| crystal | space group | system | method | result | experiment |
|---|---|---|---|---|---|
| B1 CdO(100) surface | - | - | r2SCAN+rVV10 | surface formation energy 0.98 J/m² | CdO (Fm-3m): mean surface energy = 0.5 J/m² (rough surface enthalpy from heat of dissolution of powder, heat of solution calorimetry) |
| Cu₂SiSe₃ | Cc, monoclinic | - | r2SCAN+rVV10 | magnetization M 0.00 μB per atom | - |
| zinc-blende GaSb(100) surface | F4̄3m, cubic | - | r2SCAN+rVV10 | surface formation energy 0.87 J/m² | - |
| La2C2Te | C2/m | - | r2SCAN+rVV10 | ΔH_f -1.01 eV/atom | - |
| HfO2: polar orthorhombic HfO2 with 1 N, 1 Zr and 3 H added, and 1 Hf and 1 O removed, in charge state +2, structure f77e54 | - | - | PBEsol | energy relative to the starting structure 0.03 eV | - |
| Sr₂OsIr₃ | R3̄m, rhombohedral | - | r2SCAN | atomic volume 19.0 Å^3/atom | - |
| rock-salt ThN | Fm-3m | (100) surface | r2SCAN | surface formation energy 1.25 J/m² | - |
| Hf₂Bi | C2/m, monoclinic | - | r2SCAN+rVV10 | ΔH_f -0.20 eV/atom | - |
| GdAlSi | P6̄m2, hexagonal | face: (0 0 1) | PET-OMat, on slabs that it relaxed and DFT didn't | mean surface energy γ of the equilibrium morphology, with slab geometries optimised by an ML potential alone 0.88 J/m²; A_hkl/A_total of the dominant {hkl} form in the Wulff construction (MLIP-only slab relaxation) 53 %; Wulff shape flatness (slabs relaxed with an MLIP only) 1; elongation ratio of the Wulff construction (ML-potential-relaxed slabs, no DFT relaxation) 1.13; Wulff shape sphericity from slabs relaxed only with a machine-learned potential 0.94; fraction of the equilibrium crystal shape covered by {001} facets, from slabs relaxed only with a machine-learned potential 6 % | - |
| SrBeO₂ | I4̄2d, tetragonal | - | r2SCAN | density 4.75 g cm⁻³; decomposition energy ΔE_d (compound minus competing phases) 179 meV per atom; cohesive energy (E_coh) 5.62 eV/atom | - |
| Al₂Ga₂As₃P region 1.6 µm thick with a doping level of 1 × 10¹⁵ cm⁻³ | - | - | PBEsol | formation energy with respect to the binary compounds 16.0 meV per atom | - |
| Li₂PdO₂ | Immm, orthorhombic | - | r2SCAN | modulus of rigidity 49 GPa; Young's modulus 126 GPa | - |